Computed values

At the r2SCAN+rVV10 level, F3O3ReZn (Pmn2_1) shows a ρ of 5.14 g/cc and an energy above the lowest-energy combination of other phases of 2 meV/atom.

According to DFT-r2SCAN, the (010) surface of TiGeSi (Fdd2) has an E_surf of 1.85 J/m2.

According to DFT-r2SCAN, Ir16LiO48Y7 (Cm) has a formation energy from the elements of -1.57 eV/atom.

At the DFT-r2SCAN level, the (211) surface of ZnRh4O8 (Imm2) shows an E_surf of 1.28 J/m2.

At the an estimate of Ce³⁺'s light (r2SCAN+U ΔSCF and a learned potential's force constants) level, Y2Si3O3N4 (P-421m) shows a Ce(III) luminescence Stokes shift (est.) of 0.21 eV and an estimated PL linewidth of each Ce(III) doublet component at room temperature of 201 meV.

According to DFT-r2SCAN, InAl(BO3)2 (R32) has an average volume per atom of 9.2 Å³ per atom.

According to DFT-HSE06, Ac2GaN3 (C2/c) has a computed direct band gap of 2.73 eV and a computed Eg (with SOC) of 2.59 eV.

At the r2SCAN+rVV10 level, AlAs4Li (F222) shows a ρ of 4.21 g/cc, an energy above the lowest-energy combination of other phases of 45 meV/atom and an E_coh of 3.28 eV/atom.

At the DFT-r2SCAN level, the dilute limit of O doping in C4Sc4Ta (R-3m) shows an O_C defect relaxation volume ΔV_rel of -8.1 Å³.

At the r2SCAN+rVV10 level, O3TeZr2 (Pca2_1) shows a ρ of 6.34 g/cc, an energy above the lowest-energy combination of other phases of 26 meV/atom and an E_coh of 6.92 eV/atom.

According to r2SCAN+rVV10, the (10-12) surface of Ba2SrAgAsTe2 (P63/mmc) has an E_surf of 0.76 J/m2.

At the DFT-HSE06 level, C5N10Sr2Y2 (C2/m) shows a computed VBM–CBM gap of 3.33 eV.

According to r2SCAN+rVV10, LiBeSb (P63mc) has a formation energy from the elements of -0.33 eV/atom.

At the DFT-HSE06 level, CdIn31P31Te (R3m) shows a computed VBM–CBM gap of 1.36 eV.

According to DFT-r2SCAN, BCZr2 (R-3m) has a ρ of 6.14 g/cc, an energy above the lowest-energy combination of other phases of 231 meV/atom, an E_coh of 7.02 eV/atom and a density of states at the Fermi energy of 0.44 per eV per atom.

At the DFT-r2SCAN level, KNOTi (I2_12_12_1) shows a computed direct band gap of 2.71 eV.

At the DFT-r2SCAN level, AlB6Mn5 (Pmmm) shows an average volume per atom of 8.8 Å³ per atom.

According to DFT-r2SCAN, Ba2BiHoO6 (R-3) has a ρ of 7.85 g/cc and an energy above the lowest-energy combination of other phases of -96 meV/atom.

At the DFT-r2SCAN level, Mg15O48OsTi16 (R3) shows an average volume per atom of 10.2 Å³ per atom.

At the DFT-r2SCAN level, CuInMo2O8 (C2/m) shows a formation energy from the elements of -1.84 eV/atom.

At the r2SCANh level, Al3As4CuSeSn (P1) shows a computed direct band gap of 1.49 eV, a computed Eg (with SOC) of 1.45 eV, a ρ of 4.56 g/cc and an energy above the lowest-energy combination of other phases of 77 meV/atom.

At the r2SCAN+U level, AlVO4 (I-4) shows a magnetization M of 0.00 μB per atom.

According to DFT-r2SCAN, La3N12ReSrW3 (R3) has an average volume per atom of 13.0 Å³ per atom.

At the DFT-HSE06 level, Be8O37Se9Zn (P1) shows a magnetization M of 0.00 μB per atom.